Al2O3(0001) (α phase, clean surface), surface Al atom (bonded to 3 O, and to O of the adsorbate; 0.3 Å above the adsorbate-free surface's top heavy atom) beside intact adsorbed Si(OEt)4, θ = 0.73 nm⁻² / r2SCAN ΔSCF on r2SCAN+rVV10 geometries (remark: its lab check passed, but had no case like this; its calibration, in a metal, may not carry over) / EB(Al 2p3/2) (adsorbate-free surface E_vac = 0, calibrated to one experimental line): 78.57 eV